formula & case & theory & remark & most stable defect charge state with the Fermi energy at the amorphous Si$_3$N$_4$ valence-band edge [e] \\
\hline
N vacancy with added Cl near the interface of SiO2 on Si3N4 & 1.1 Å deep in a-SiO$_2$, measured from interface 1 & HISS & one site in one model; shallow levels aren't counted & 2 \\